DFT results

| Compound | Case | Method | Remark | ΔE_uptake of the ligand [eV] |
|---|---|---|---|---|
| ScF3(100) at its fivefold site | reaction Sc(OiPr)2* + F* + iPrOH(g) → Sc(OiPr)3* + HF(g) at a top Sc atom (originally bonded to 5 F), 1.62 nm² cell | ωB97M-V//r²SCAN+rVV10 | not checked against measurements; a state may be metastable; includes a rearrangement of the surface | 0.73 |
| fluorinated bixbyite In2O3(111), F areal density 3.4 × 10¹⁴ cm⁻² | reaction In* + F* + NH3(g) → In(NH2)* + HF(g) at a top In atom (originally bonded to 3 O and 3 F), A = 1.78 nm² per surface cell | ωB97M-V//r²SCAN+rVV10 | not checked against measurements | 0.56 |
| β-ZrF4(100) slab with one ZrF4 unit added | reaction Zr* + F* + SiI4(g) → ZrI* + SiFI3(g) at the added Zr atom (originally bonded to 6 F), A = 1.54 nm² per surface cell | ωB97M-V//r²SCAN+rVV10 | not checked against measurements | -0.17 |
| non-crystalline HfF4 | reaction Hf(OCH3)2* + F* + CH3OH(g) → Hf(OCH3)3* + HF(g) at a top Hf atom (originally bonded to 6 F), A = 1.39 nm² per surface cell | HSE06-D3(BJ)//r²SCAN+rVV10 | not checked against measurements; one site of one small amorphous model | 0.24 |
| (101) facet of ZnF2 | reaction ZnCl* + F* + HCl(g) → ZnCl2* + HF(g) at a top Zn atom (originally bonded to 5 F), A = 1.32 nm² per surface cell | HSE06-D3(BJ)//r²SCAN+rVV10 | not checked against measurements; a state may be metastable | -0.38 |
| chlorine-terminated m-HfO2(-111) with a Cl surface density of 9.2 nm⁻² | reaction Hf* + Cl* + H2O(g) → Hf(OH)* + HCl(g) at a top Hf atom (originally bonded to 4 O and 3 Cl), A = 1.31 nm² per surface cell | HSE06-D3(BJ)//r²SCAN+rVV10 | not checked against measurements; a state may be metastable; includes the strain of a crowded layer; may include a rearrangement of the surface | -0.93 |
| a-SiO2, 1.4 free OH per square nanometre | reaction Si(OiPr)3* + iPrOH(g) → Si(OiPr)4* + H* (on O) at a top Si atom (originally bonded to 4 O), A = 1.45 nm² per surface cell | HSE06-D3(BJ)//r²SCAN+rVV10 | not checked against measurements; a state may be metastable; another Si also takes a fifth neighbour, which the equation doesn't show; one patch of a glass that a learned potential made; the site is in a strained three-membered ring; the surface is metastable, as it has a lower form | -0.37 |
| BaF2(111) | reaction Ba* + F* + HCl(g) → BaCl* + HF(g) at a top Ba atom (originally bonded to 7 F), 1.48 nm² cell | rev-vdW-DF2//r²SCAN+rVV10 | not checked against measurements | -0.22 |
| (10-14) facet of MgCl2 | reaction Mg(SCH3)* + Cl* + CH3SH(g) → Mg(SCH3)2* + HCl(g) at a top Mg atom (originally bonded to 5 Cl), A = 1.56 nm² per surface cell | ωB97M-V//r²SCAN+rVV10 | not checked against measurements | 0.67 |
| fluorinated m-HfO2(-111) with 18.3 F/nm² | reaction Hf(CF3COO)* + F* + CF3COOH(g) → Hf(CF3COO)2* + HF(g) at a top Hf atom (originally bonded to 6 F; already out on the surface, 6.3 Å from its lattice site), rebuilt surface structure, A_cell = 1.31 nm² | r²SCAN+rVV10 | not checked against measurements; the surface has many rebuilt forms, and lower ones may exist; the surface is metastable, as it has a lower form | -0.45 |
| β-Ga2O3 (010), clean surface | reaction GaCl3* + TMEDA(g) → GaCl3(TMEDA)* (TMEDA = tetramethylethylenediamine) at a top Ga atom (originally bonded to 3 O), A = 1.37 nm² per surface cell | RPBE//r²SCAN+rVV10 | not checked against measurements; a state may be metastable; the surface is metastable, as it has a lower form | 0.66 |
| α-PdCl2(110) | reaction Pd* + Cl* + HBr(g) → PdBr* + HCl(g) at a top Pd atom (originally bonded to 4 Cl), A = 1.55 nm² per surface cell | HSE06-D3(BJ)//r²SCAN+rVV10 | not checked against measurements | -0.35 |